crystal	system	method	remark	result
α-cristobalite SiO2(101) with 4.9 NH2 per nm²	etch step (*O)3SiF + H2O(g) → (*O)2SiF(OH) + *OH (H2O breaking the Si-O back bond), 1.63 nm² cell	r²SCAN+rVV10	the surface is metastable, as it has a lower form	outward dipole moment of the cell with the products adsorbed, relative to the unreacted surface 0.05 e Å
H-terminated Si<sub>0.5</sub>Ge<sub>0.5</sub>(100)-(2×1) with one H per dimer atom	etch step H2O2(g) → H2O (near the surface, with no covalent bond to it) + O (on a further Ge and its neighbour Si), with the surface's Ge-Si parted (the first reaction of H2O2 near the Si-Si back bond of (*GeH)(*Si)2SiH), near the site: one Si that starts bonded to Si at 2.35, Ge at 2.38, Ge at 2.40 and Ge at 2.41 Å, 1.22 nm² cell	r²SCAN+rVV10	a structure isn't fully relaxed; one random arrangement of the alloy	difference in outward supercell dipole between the transition state and the starting surface (TS minus surface) 0.00 e Å; Hirshfeld charge on the reacting Si atom at the transition state 0.05 e
Ge(100)-(2×1):H with one H per dimer atom	etch step (*Ge)2(*GeH)GeCl + HCl(g) → (*Ge)2GeCl2 + *GeH2 (HCl breaking the Ge-Ge dimer bond), computational cell spanning 1.28 nm² in the surface plane	r²SCAN+rVV10	-	difference in outward supercell dipole between the transition state and the starting surface (TS minus surface) -0.36 e Å; Hirshfeld charge on the reacting Cl atom at the transition state -0.27 e; Hirshfeld charge on the reacting H atom at the transition state -0.04 e; outward dipole moment of the cell with the products adsorbed, relative to the unreacted surface -0.09 e Å
hydroxylated alpha-phase Al<sub>2</sub>O<sub>3</sub>(1-102) carrying 4.1 on-top OH and 4.1 bridging OH per nm²	etch step *Al + *OH + HF(g) + NH3(g) → *Al-F + H2O(g) + NH3(g) (HF turning OH into H2O, with NH3 as the proton's relay), computational cell spanning 1.22 nm² in the surface plane	r²SCAN+rVV10	the saddle covers only a later part of the step	difference in outward supercell dipole between the transition state and the starting surface (TS minus surface) 0.11 e Å
Si(110) with all other surface sites terminated by H	reaction SnH3* + H* → SnH2* + H2(g) (elimination from an adsorbed fragment; the group's H leaves with the other site's H) at two bonded surface atoms (Si-SnH3 and Si-H), calculated in a cell of 1.25 square nanometers	r²SCAN+rVV10	-	transition-state shift in the cell's outward dipole with respect to the surface before the reaction step 0.20 e Å; Hirshfeld charge on the reacting Si atom in the transition state -0.06 e; Hirshfeld charge on the reacting Sn atom in the transition state 0.39 e
bare rutile GeO2(110)	etch step *OH + *OH → *O + H2O(g) (H2O forming from OH and a neighbouring OH; once the site has reacted with 2 HF), 1.07 nm² cell	r²SCAN+rVV10	sensitive to the slab's thickness	difference in outward supercell dipole between the transition state and the starting surface (TS minus surface) -0.16 e Å; E<sub>HOMO</sub> − E<sub>vac</sub> of the slab (after the step, any gaseous product desorbed) -8.78 eV; vacuum-aligned lowest unoccupied level of the product slab, free of gaseous products -6.55 eV; change in supercell dipole along the outward surface normal, from the pre-reaction surface to the post-reaction surface free of gaseous products -0.40 e Å
(0001) face of beta-Si<sub>3</sub>N<sub>4</sub> carrying 6.0 NH<sub>2</sub> and 6.0 NH groups per square nanometer	etch step (*N)2SiF2 + PF5(g) → (*N)SiF3 + *N(PF4) (PF5 breaking the Si-N back bond; once the site has reacted with 1 HF; the site also has a dative bond to *NH2), computational cell spanning 1.50 nm² in the surface plane	r²SCAN+rVV10	-	change in supercell dipole along the outward surface normal, from the pre-reaction surface to the post-reaction surface free of gaseous products -0.44 e Å